Relaxed structures from a DFT study of these cases:
- an O vacancy with added H near the interface of GeO2 on Ge(001)
- an O vacancy near the interface of GeO2 on Ge(001)

They can include metastable forms and reference structures, such as a clean host or a free molecule. Learned potentials proposed many of the starting structures, and made any amorphous part.

A periodic cell (Ge124H7O62, net moment 1 μB), relaxed in HSE06:
193
Lattice="11.3532 0 0 0 11.3532 0 0.4811 -0.3806 28.5721" pbc="T T T"
O 4.966 4.876 0.125
H 4.309 9.284 0.069
O 5.954 0.362 0.491
O 3.125 2.851 0.846
O 8.549 8.286 0.8
H 11.116 5.458 1.019
Ge 7.219 1.318 1.283
Ge 2.04 7.429 1.314
Ge 9.755 9.495 1.312
Ge 1.927 1.681 1.447
Ge 4.259 4.044 1.511
Ge 10.148 4.394 1.537
Ge 3.832 9.194 1.502
Ge 7.395 7.149 1.572
Ge 0.172 8.394 2.643
Ge 2.999 11.2 2.708
Ge 8.608 11.203 2.671
Ge 0.145 2.785 2.761
Ge 5.886 2.756 2.779
Ge 2.937 5.642 2.774
Ge 5.71 8.374 2.846
Ge 8.666 5.632 2.982
Ge 4.444 1.275 4.145
Ge 10.048 1.293 4.099
Ge 1.477 9.889 4.141
Ge 1.517 4.224 4.201
Ge 10.155 7.067 4.24
Ge 7.158 9.879 4.164
Ge 7.212 4.17 4.27
Ge 4.378 6.935 4.282
Ge 2.985 2.748 5.53
Ge 5.812 -0.073 5.641
Ge 8.665 2.721 5.585
Ge 2.924 8.448 5.57
Ge 8.639 8.482 5.565
Ge 11.433 11.275 5.591
Ge 0.145 5.616 5.668
Ge 5.785 5.55 5.695
Ge 7.235 1.346 7.041
Ge 1.53 1.359 6.965
Ge 10.049 4.173 7.018
Ge 7.231 7.044 6.998
Ge 4.355 9.858 7.003
Ge 10.021 9.878 7.042
Ge 4.352 4.132 7.06
Ge 1.553 7.04 7.057
Ge 2.936 -0.06 8.395
Ge 11.482 2.767 8.419
Ge 8.627 5.615 8.412
Ge 5.791 8.448 8.414
Ge 11.452 8.446 8.444
Ge 8.622 -0.061 8.478
Ge 5.802 2.747 8.459
Ge 2.956 5.599 8.463
Ge 4.342 1.339 9.844
Ge 7.205 4.222 9.839
Ge 1.538 9.874 9.831
Ge 10.06 1.371 9.861
Ge 1.517 4.181 9.871
Ge 4.385 7.042 9.855
Ge 10.027 7.019 9.861
Ge 7.183 9.863 9.871
Ge 11.482 -0.071 11.245
Ge 8.645 2.835 11.246
Ge 5.719 -0.091 11.267
Ge 2.951 2.769 11.282
Ge 5.783 5.623 11.27
Ge 11.451 5.608 11.28
Ge 8.607 8.442 11.282
Ge 2.958 8.47 11.265
Ge 7.139 1.422 12.555
Ge 1.545 1.311 12.687
Ge 4.333 4.247 12.692
Ge 10.047 4.216 12.74
Ge 1.531 7.047 12.665
Ge 7.173 7.034 12.712
Ge 10.073 9.866 12.658
Ge 4.324 9.872 12.768
Ge 8.583 0.012 13.879
Ge 5.751 2.805 14.041
Ge 11.512 2.741 14.08
Ge 2.913 5.654 14.141
Ge 8.615 5.67 14.14
Ge 11.508 8.451 14.115
Ge 2.883 -0.083 14.226
Ge 5.734 8.421 14.165
Ge 7.256 9.941 15.324
Ge 10.008 1.303 15.367
Ge 4.351 1.415 15.504
Ge 1.519 4.181 15.539
Ge 7.154 4.217 15.469
Ge 10.079 7.075 15.559
Ge 4.269 7.064 15.677
Ge 1.481 9.814 15.726
Ge 5.891 0.013 16.694
Ge 8.831 2.959 16.698
Ge 9.081 9.034 16.666
Ge 10.842 10.848 16.756
Ge 11.218 5.358 16.882
Ge 3.221 3.078 16.956
Ge 5.653 5.472 16.974
O 9.881 4.261 17.227
Ge 2.906 8.449 17.288
O 4.47 4.231 17.412
H 6.741 0.834 17.665
H 0.427 5.685 18.248
Ge 4.588 10.028 18.196
O 8.341 2.274 18.258
O 8.339 8.782 18.286
O 10.901 0.277 18.36
O 2.61 2.592 18.542
O 2.05 7.456 18.56
H 6.734 9.346 18.808
O 3.809 -0.119 19.211
O 5.878 9.39 19.28
O 10.609 7.55 19.426
O 1.103 9.722 19.636
Ge 8.466 3.041 19.809
Ge 0.922 8.001 19.805
Ge 9.159 8.479 19.823
O 7.085 4.144 19.862
Ge 11.158 10.859 19.896
O 10.041 3.736 20.035
Ge 2.914 3.054 20.2
O 4.225 4.22 20.355
Ge 6.182 7.359 20.45
O 9.736 10.007 20.463
O 1.48 3.846 20.774
O 7.956 7.741 20.798
Ge 4.144 0.206 20.879
O 0.381 0.693 20.999
O 8.267 1.811 21.03
Ge 5.81 4.284 21.069
O 5.854 0.441 21.177
O 3.252 1.661 21.194
Ge 11.19 3.824 21.346
O 1.236 7.557 21.462
O 6.131 5.838 21.802
O 3.682 10.142 21.778
Ge 6.852 1.592 22.013
O 10.92 5.364 22.063
O 6.015 3.088 22.288
O 5.664 8.136 22.318
O 10.825 2.677 22.598
Ge 11.405 1.039 22.677
Ge 0.422 6.691 22.767
Ge 4.553 9.333 23.056
O 10.259 -0.108 23.258
Ge 6.136 6.711 23.49
O 7.354 1.156 23.599
O 10.422 7.483 23.573
O 1.474 0.972 23.677
O 3.508 2.954 23.745
O 7.788 6.101 23.778
O 1.688 6.251 23.886
O 4.584 5.926 23.977
O 3.33 8.521 23.977
O 5.256 10.62 23.985
H 3.897 3.744 24.136
Ge 3.202 6.87 24.533
Ge 6.759 -0.133 24.59
Ge 2.207 2.239 24.631
Ge 9.268 6.613 24.597
O 8.114 10.132 24.667
O 6.094 7.98 24.786
O 1.019 3.463 24.936
Ge 9.686 10.922 24.883
O 10.182 5.239 25.161
O 10.668 9.66 25.54
H 9.617 0.818 25.74
O 2.864 1.47 26.044
Ge 11.317 4.267 26.038
O 8.71 7.554 25.974
O 6.473 0.535 26.176
O 3.083 6.771 26.273
Ge 7.007 7.865 26.257
O 1.789 10.107 26.591
O 10.411 3.003 26.845
Ge 11.596 9.39 26.96
Ge 2.675 0.142 27.127
O 6.333 6.476 27.068
O 0.474 7.681 27.112
O 0.981 5.045 27.238
O 6.692 9.269 27.244
Ge 1.802 6.589 27.472
O 4.227 10.842 27.548
Ge 5.961 10.845 27.469
O 8.081 4.307 27.668
Ge 9.346 3.224 28.224
Ge 6.903 5.427 28.339
O 10.797 9.94 28.417
O 1.759 0.679 28.511
O 8.627 1.647 28.531

A periodic cell (Ge124H7O62, net moment 1 μB), relaxed in HSE06:
193
Lattice="11.3532 0 0 0 11.3532 0 0.4811 -0.3806 28.5721" pbc="T T T"
O 4.987 4.849 0.149
H 4.294 9.336 0.078
O 5.798 0.561 0.558
O 8.576 8.233 0.817
O 3.146 2.82 0.866
H 11.16 5.421 1.041
Ge 7.199 1.35 1.322
Ge 2.02 7.43 1.302
Ge 9.758 9.473 1.331
Ge 1.966 1.638 1.481
Ge 4.264 4.024 1.536
Ge 10.181 4.36 1.544
Ge 3.843 9.172 1.513
Ge 7.445 7.111 1.66
Ge 0.18 8.383 2.672
Ge 3.035 11.167 2.75
Ge 8.584 11.176 2.668
Ge 0.161 2.735 2.771
Ge 5.898 2.766 2.838
Ge 2.923 5.625 2.764
Ge 5.721 8.342 2.866
Ge 8.726 5.586 3.033
Ge 10.051 1.246 4.102
Ge 4.478 1.24 4.182
Ge 1.532 4.181 4.208
Ge 7.17 9.842 4.187
Ge 1.502 9.857 4.171
Ge 7.245 4.148 4.318
Ge 4.38 6.894 4.286
Ge 10.2 7.031 4.279
Ge 3 2.704 5.545
Ge 8.687 2.668 5.61
Ge 2.941 8.4 5.593
Ge 8.657 8.435 5.582
Ge 11.441 11.232 5.603
Ge 5.794 5.518 5.713
Ge 0.178 5.562 5.698
Ge 5.836 11.233 5.678
Ge 1.547 1.306 6.976
Ge 10.078 4.114 7.041
Ge 7.251 6.994 7.014
Ge 4.379 9.796 7.031
Ge 7.268 1.288 7.071
Ge 4.378 4.075 7.072
Ge 1.588 6.98 7.085
Ge 10.046 9.822 7.057
Ge 0.153 2.701 8.443
Ge 8.642 5.551 8.423
Ge 5.816 8.378 8.443
Ge 2.95 11.232 8.407
Ge 5.822 2.683 8.474
Ge 2.989 5.53 8.485
Ge 11.475 8.383 8.458
Ge 8.654 11.225 8.503
Ge 1.565 9.802 9.845
Ge 4.367 1.266 9.857
Ge 10.097 1.294 9.889
Ge 1.554 4.105 9.888
Ge 7.232 4.147 9.853
Ge 4.425 6.949 9.886
Ge 10.049 6.951 9.868
Ge 7.217 9.787 9.888
Ge 2.982 2.687 11.306
Ge 8.665 2.751 11.255
Ge 5.816 5.517 11.311
Ge 11.474 5.531 11.273
Ge 2.992 8.388 11.265
Ge 8.635 8.362 11.303
Ge 5.746 11.179 11.271
Ge 11.516 11.196 11.277
Ge 7.164 1.328 12.563
Ge 1.56 6.963 12.649
Ge 1.593 1.218 12.717
Ge 4.378 4.12 12.748
Ge 10.078 4.133 12.727
Ge 7.209 6.941 12.732
Ge 10.099 9.78 12.688
Ge 4.367 9.772 12.768
Ge 8.592 -0.076 13.901
Ge 5.782 2.635 14.11
Ge 11.524 2.651 14.068
Ge 2.935 5.572 14.123
Ge 8.665 5.575 14.144
Ge 11.55 8.35 14.119
Ge 5.769 8.325 14.181
Ge 2.951 11.16 14.24
Ge 10.031 1.217 15.372
Ge 7.298 9.828 15.356
Ge 1.556 4.078 15.495
Ge 7.223 4.087 15.452
Ge 4.448 1.174 15.624
Ge 10.143 6.96 15.566
Ge 4.277 6.972 15.672
Ge 1.544 9.712 15.715
Ge 9.166 8.943 16.634
Ge 8.879 2.86 16.749
Ge 10.918 10.767 16.72
Ge 3.23 2.915 16.875
Ge 11.29 5.248 16.886
Ge 5.654 5.314 16.866
Ge 5.981 11.107 16.913
O 9.955 4.153 17.24
O 4.515 4.036 17.313
Ge 2.949 8.376 17.32
H 6.854 0.657 17.786
H 0.498 5.603 18.246
O 11.007 0.242 18.304
O 8.382 2.229 18.335
O 8.422 8.761 18.251
O 2.504 2.524 18.442
Ge 4.657 9.768 18.469
O 2.065 7.383 18.578
H 6.595 6.721 18.661
O 3.951 -0.181 19.286
O 10.665 7.554 19.456
O 1.197 9.71 19.626
O 6.984 4.229 19.653
Ge 8.367 3.141 19.816
Ge 0.981 7.992 19.821
Ge 9.249 8.554 19.774
O 5.436 8.857 19.778
Ge 11.27 10.874 19.859
Ge 6.455 7.445 20.002
Ge 2.786 3.106 20.059
O 9.89 3.934 20.079
O 4.068 4.296 20.107
O 9.832 10.057 20.437
O 1.355 3.931 20.598
Ge 5.652 4.561 20.765
O 8.002 7.861 20.755
Ge 4.079 0.329 20.938
O 0.46 0.721 20.963
O 3.133 1.773 21.121
O 5.767 6.263 21.145
O 8.112 2.068 21.163
O 5.738 0.715 21.33
Ge 11.122 3.916 21.31
O 1.263 7.604 21.497
O 3.554 10.369 21.946
Ge 6.647 1.982 22.102
O 10.928 5.418 22.132
O 5.897 3.559 22.161
O 10.827 2.712 22.523
Ge 11.454 1.095 22.631
O 5.696 8.488 22.602
Ge 0.437 6.756 22.797
O 10.313 -0.053 23.221
Ge 4.456 9.585 23.209
O 10.444 7.567 23.612
O 1.49 1.065 23.679
O 7.029 1.614 23.744
O 7.704 6.44 23.703
Ge 6.123 7.212 23.75
O 3.505 3.016 23.779
O 1.719 6.333 23.904
O 4.669 6.207 23.972
O 3.263 8.7 24.123
H 3.987 3.723 24.217
O 5.108 10.885 24.171
O 8.019 10.454 24.505
Ge 6.648 0.168 24.632
Ge 9.235 6.737 24.599
Ge 3.199 7.013 24.564
Ge 2.18 2.33 24.663
Ge 9.628 -0.238 24.825
O 0.968 3.554 24.907
O 10.041 5.27 25.114
O 6.067 8.255 25.166
H 9.616 1.059 25.609
O 10.441 9.815 25.633
Ge 11.23 4.339 25.995
O 8.732 7.625 26.029
O 2.805 1.606 26.118
O 6.522 0.67 26.299
O 3.088 6.76 26.29
O 1.675 10.282 26.45
Ge 7.096 8.003 26.532
O 10.375 3.045 26.815
O 0.497 7.793 26.946
Ge 11.541 9.5 26.917
Ge 2.68 0.183 27.096
O 0.852 5.154 27.204
O 6.397 6.597 27.277
Ge 1.746 6.66 27.435
O 4.23 10.786 27.394
O 6.9 9.441 27.499
Ge 5.964 10.937 27.532
O 8.088 4.324 27.693
Ge 9.35 3.227 28.233
Ge 6.932 5.411 28.447
O 10.844 9.93 28.464
O 1.821 0.599 28.554
O 8.634 1.65 28.568

A periodic cell (Ge124H7O62, charge -1), relaxed in HSE06:
193
Lattice="11.3532 0 0 0 11.3532 0 0.4811 -0.3806 28.5721" pbc="T T T"
O 4.971 4.873 0.126
H 4.299 9.294 0.064
O 5.958 0.368 0.486
O 3.126 2.854 0.842
O 8.55 8.287 0.8
H 11.116 5.465 1.017
Ge 7.222 1.321 1.284
Ge 2.04 7.43 1.317
Ge 9.754 9.498 1.315
Ge 1.93 1.683 1.446
Ge 4.26 4.045 1.513
Ge 10.152 4.399 1.538
Ge 3.832 9.196 1.5
Ge 7.399 7.151 1.579
Ge 0.173 8.398 2.645
Ge 3.001 11.202 2.708
Ge 8.609 11.206 2.673
Ge 0.148 2.788 2.761
Ge 5.888 2.758 2.78
Ge 2.94 5.644 2.775
Ge 5.71 8.377 2.845
Ge 8.67 5.634 2.986
Ge 4.446 1.277 4.146
Ge 10.05 1.297 4.099
Ge 1.478 9.893 4.143
Ge 1.52 4.226 4.202
Ge 10.157 7.071 4.243
Ge 7.159 9.882 4.166
Ge 7.214 4.172 4.271
Ge 4.379 6.939 4.282
Ge 2.988 2.752 5.532
Ge 5.814 -0.069 5.644
Ge 11.434 -0.074 5.591
Ge 8.667 2.724 5.586
Ge 2.925 8.452 5.571
Ge 8.64 8.486 5.567
Ge 0.148 5.619 5.67
Ge 5.787 5.555 5.693
Ge 1.532 1.363 6.965
Ge 7.237 1.35 7.043
Ge 10.051 4.177 7.019
Ge 7.232 7.047 6.999
Ge 4.357 9.861 7.004
Ge 10.023 9.882 7.042
Ge 4.356 4.138 7.06
Ge 1.555 7.044 7.06
Ge 2.938 -0.055 8.395
Ge 11.485 2.773 8.421
Ge 8.629 5.619 8.412
Ge 5.794 8.454 8.416
Ge 11.453 8.451 8.446
Ge 8.624 -0.058 8.479
Ge 5.804 2.752 8.462
Ge 2.959 5.604 8.465
Ge 4.343 1.345 9.845
Ge 7.209 4.228 9.843
Ge 1.541 9.88 9.831
Ge 10.062 1.377 9.861
Ge 1.522 4.186 9.873
Ge 4.388 7.047 9.858
Ge 10.027 7.023 9.862
Ge 7.184 9.869 9.875
Ge 11.485 -0.065 11.244
Ge 5.722 -0.08 11.271
Ge 2.958 2.778 11.285
Ge 8.65 2.839 11.25
Ge 5.785 5.627 11.274
Ge 11.454 5.615 11.279
Ge 8.602 8.441 11.284
Ge 2.961 8.479 11.267
Ge 7.135 1.438 12.562
Ge 1.548 1.319 12.687
Ge 4.339 4.247 12.701
Ge 10.052 4.225 12.742
Ge 1.54 7.047 12.664
Ge 7.17 7.04 12.72
Ge 10.074 9.868 12.65
Ge 4.332 9.877 12.771
Ge 8.583 0.017 13.868
Ge 11.517 2.748 14.086
Ge 5.791 2.848 14.066
Ge 8.591 5.645 14.144
Ge 2.941 5.683 14.143
Ge 11.513 8.457 14.104
Ge 2.892 -0.07 14.223
Ge 5.702 8.4 14.179
Ge 7.244 9.939 15.296
Ge 9.984 1.327 15.363
Ge 4.359 1.443 15.492
Ge 1.544 4.194 15.525
Ge 7.063 4.333 15.548
Ge 10.07 7.071 15.526
Ge 4.372 6.943 15.728
Ge 1.488 9.819 15.716
Ge 9.082 9.04 16.627
Ge 5.885 0.017 16.673
Ge 8.781 3.009 16.657
Ge 10.836 10.858 16.728
Ge 11.221 5.361 16.851
Ge 3.252 3.11 16.965
O 9.917 4.233 17.213
Ge 2.926 8.4 17.22
Ge 5.738 5.539 17.356
O 4.492 4.217 17.473
H 6.736 0.819 17.66
Ge 4.573 10.007 18.148
O 8.337 2.288 18.23
H 0.421 5.706 18.217
O 8.348 8.801 18.256
O 10.883 0.259 18.351
O 2.593 2.592 18.538
O 2.05 7.464 18.54
H 6.74 9.336 18.754
O 3.811 -0.152 19.2
O 5.88 9.364 19.222
O 10.606 7.55 19.415
O 1.099 9.723 19.66
Ge 8.466 3.022 19.789
Ge 0.924 7.999 19.781
Ge 9.148 8.476 19.793
O 7.088 4.12 19.895
Ge 11.141 10.849 19.885
O 10.038 3.722 20.037
Ge 2.914 3.041 20.191
O 4.218 4.21 20.393
Ge 6.142 7.378 20.418
O 9.723 9.994 20.462
O 7.931 7.727 20.744
O 1.482 3.82 20.802
Ge 4.145 0.185 20.861
O 0.356 0.693 20.987
O 8.27 1.777 21.003
Ge 5.809 4.272 21.093
O 5.854 0.408 21.181
O 3.258 1.642 21.18
Ge 11.184 3.809 21.345
O 1.233 7.534 21.44
O 6.116 5.829 21.817
O 3.674 10.142 21.792
Ge 6.859 1.568 21.993
O 10.914 5.346 22.074
O 6.023 3.059 22.298
O 5.66 8.148 22.343
O 10.809 2.667 22.605
Ge 11.39 1.03 22.666
Ge 0.418 6.685 22.749
Ge 4.544 9.336 23.07
O 10.256 -0.126 23.253
Ge 6.126 6.711 23.483
O 7.372 1.124 23.578
O 10.42 7.479 23.564
O 1.459 0.966 23.673
O 3.506 2.945 23.743
O 7.782 6.106 23.782
O 1.677 6.258 23.886
O 4.57 5.929 23.983
O 3.317 8.531 23.994
O 5.245 10.617 24.015
H 3.86 3.763 24.109
Ge 3.19 6.875 24.534
Ge 6.762 -0.142 24.585
Ge 2.197 2.233 24.618
Ge 9.265 6.614 24.591
O 8.114 10.117 24.676
O 6.086 7.968 24.8
O 1.02 3.466 24.933
Ge 9.685 10.911 24.878
O 10.175 5.239 25.167
O 10.681 9.66 25.539
H 9.617 0.81 25.733
O 2.85 1.461 26.034
Ge 11.315 4.267 26.033
O 8.714 7.554 25.973
O 6.493 0.537 26.172
O 3.072 6.771 26.276
Ge 7.011 7.863 26.259
O 1.798 10.09 26.611
O 10.412 3.001 26.842
Ge 11.596 9.386 26.966
Ge 2.677 0.138 27.124
O 6.339 6.479 27.081
O 0.465 7.677 27.126
O 0.977 5.043 27.237
O 6.696 9.27 27.247
Ge 1.797 6.586 27.477
Ge 5.971 10.848 27.463
O 4.236 10.853 27.537
O 8.083 4.306 27.67
Ge 9.352 3.226 28.225
Ge 6.908 5.426 28.348
O 10.79 9.944 28.416
O 1.763 0.682 28.507
O 8.634 1.648 28.533

A periodic cell (Ge124H7O62, charge -1), relaxed in HSE06:
193
Lattice="11.3532 0 0 0 11.3532 0 0.4811 -0.3806 28.5721" pbc="T T T"
O 4.962 4.878 0.139
H 4.293 9.288 0.064
O 5.96 0.347 0.484
O 8.554 8.281 0.81
O 3.124 2.845 0.857
H 11.126 5.445 1.025
Ge 7.219 1.306 1.274
Ge 2.029 7.418 1.31
Ge 9.754 9.496 1.318
Ge 1.926 1.672 1.452
Ge 4.258 4.039 1.52
Ge 10.15 4.383 1.53
Ge 3.824 9.181 1.498
Ge 7.395 7.14 1.563
Ge 0.174 8.388 2.645
Ge 3 11.187 2.708
Ge 8.604 11.196 2.676
Ge 5.889 2.742 2.776
Ge 0.143 2.774 2.764
Ge 2.933 5.636 2.776
Ge 5.708 8.362 2.839
Ge 8.667 5.621 2.975
Ge 4.45 1.258 4.145
Ge 10.05 1.28 4.102
Ge 1.482 9.876 4.145
Ge 1.519 4.21 4.203
Ge 10.158 7.053 4.237
Ge 7.158 9.863 4.165
Ge 7.219 4.154 4.266
Ge 4.382 6.922 4.28
Ge 2.99 2.731 5.53
Ge 8.67 2.706 5.587
Ge 2.93 8.432 5.572
Ge 8.643 8.465 5.564
Ge 5.816 11.262 5.646
Ge 11.437 11.259 5.592
Ge 5.791 5.533 5.691
Ge 0.148 5.601 5.669
Ge 1.539 1.339 6.965
Ge 7.245 1.325 7.044
Ge 10.058 4.153 7.021
Ge 7.241 7.021 6.996
Ge 4.364 9.835 7.01
Ge 10.03 9.857 7.041
Ge 4.363 4.111 7.058
Ge 1.562 7.02 7.059
Ge 2.943 -0.082 8.398
Ge 11.492 2.745 8.421
Ge 8.635 5.594 8.414
Ge 5.805 8.42 8.418
Ge 11.463 8.427 8.447
Ge 8.635 -0.084 8.48
Ge 5.81 2.724 8.461
Ge 2.968 5.576 8.464
Ge 4.353 1.313 9.848
Ge 7.218 4.194 9.842
Ge 1.551 9.85 9.837
Ge 10.078 1.343 9.868
Ge 1.534 4.153 9.871
Ge 4.404 7.008 9.861
Ge 10.039 6.997 9.861
Ge 7.199 9.836 9.871
Ge 8.659 2.805 11.247
Ge 5.733 -0.122 11.265
Ge 11.5 -0.097 11.261
Ge 2.964 2.741 11.29
Ge 5.797 5.581 11.284
Ge 11.467 5.583 11.272
Ge 2.982 8.446 11.262
Ge 8.624 8.417 11.288
Ge 7.151 1.388 12.552
Ge 1.555 7.016 12.648
Ge 1.571 1.281 12.708
Ge 4.351 4.196 12.716
Ge 10.07 4.186 12.73
Ge 7.189 7.005 12.713
Ge 10.089 9.839 12.672
Ge 4.347 9.844 12.773
Ge 8.581 -0.019 13.888
Ge 5.765 2.731 14.066
Ge 11.527 2.717 14.086
Ge 2.926 5.633 14.133
Ge 8.644 5.638 14.126
Ge 11.55 8.42 14.104
Ge 2.925 -0.111 14.248
Ge 5.751 8.388 14.171
Ge 7.277 9.898 15.343
Ge 10.014 1.278 15.364
Ge 7.18 4.17 15.433
Ge 1.557 4.145 15.538
Ge 10.125 7.039 15.533
Ge 4.414 1.32 15.59
Ge 4.267 7.035 15.672
Ge 1.533 9.769 15.726
Ge 9.13 8.99 16.637
Ge 8.844 2.936 16.714
Ge 10.89 10.819 16.72
Ge 5.93 -0.12 16.823
Ge 5.646 5.409 16.842
Ge 11.253 5.331 16.877
Ge 3.262 3.043 16.961
O 9.905 4.243 17.196
O 4.512 4.183 17.432
Ge 2.943 8.431 17.354
H 6.819 0.758 17.704
H 6.304 6.027 18.079
O 8.367 8.674 18.198
O 11.028 0.303 18.29
O 8.345 2.285 18.278
H 0.428 5.677 18.25
Ge 4.64 9.943 18.408
O 2.576 2.64 18.535
O 2.001 7.443 18.567
O 3.781 -0.076 19.206
O 10.578 7.583 19.491
O 5.685 9.371 19.665
O 1.119 9.724 19.664
Ge 8.426 3.065 19.834
Ge 0.896 8.007 19.831
Ge 9.112 8.556 19.782
Ge 11.192 10.895 19.845
O 7.047 4.15 19.87
O 10.003 3.769 20.05
Ge 2.895 3.1 20.196
Ge 6.115 7.654 20.235
O 4.195 4.265 20.346
O 9.711 10.116 20.327
O 1.446 3.883 20.761
O 7.88 7.939 20.785
Ge 4.096 0.237 20.888
O 0.388 0.727 20.968
O 8.233 1.827 21.045
Ge 5.777 4.349 21.086
O 5.802 0.459 21.209
O 3.213 1.706 21.189
Ge 11.164 3.846 21.35
O 1.231 7.554 21.483
O 6.085 5.843 21.852
O 3.566 10.25 21.863
Ge 6.802 1.622 22.014
O 10.897 5.368 22.109
O 5.957 3.104 22.274
O 5.557 8.184 22.315
Ge 11.399 1.045 22.648
O 10.808 2.679 22.59
Ge 0.392 6.713 22.786
Ge 4.485 9.377 23.066
O 10.271 -0.129 23.221
Ge 6.073 6.742 23.42
O 7.325 1.176 23.598
O 10.392 7.515 23.579
O 1.448 0.991 23.682
O 3.502 2.973 23.77
O 7.746 6.151 23.783
O 1.633 6.296 23.943
O 4.52 5.967 23.996
O 3.264 8.583 24.02
O 5.212 10.638 24.033
H 3.819 3.822 24.099
Ge 3.164 6.924 24.548
Ge 6.735 -0.122 24.575
Ge 2.18 2.264 24.625
Ge 9.221 6.643 24.584
O 8.099 10.147 24.644
O 6.05 7.988 24.772
Ge 9.67 10.936 24.842
O 0.999 3.497 24.923
O 10.137 5.267 25.172
O 10.647 9.693 25.551
H 9.608 0.851 25.674
Ge 11.288 4.296 26.018
O 8.68 7.573 25.981
O 2.813 1.491 26.053
O 6.489 0.534 26.181
Ge 6.967 7.86 26.227
O 3.049 6.823 26.299
O 1.776 10.106 26.615
O 10.402 3.015 26.831
Ge 11.569 9.415 26.969
Ge 2.658 0.153 27.124
O 6.31 6.47 27.065
O 0.945 5.067 27.234
O 11.785 7.707 27.167
O 6.644 9.25 27.244
Ge 1.766 6.608 27.473
Ge 5.952 10.841 27.456
O 4.217 10.88 27.562
O 8.066 4.292 27.676
Ge 9.345 3.22 28.214
Ge 6.894 5.428 28.327
O 10.774 9.967 28.432
O 1.747 0.682 28.519
O 8.64 1.638 28.535
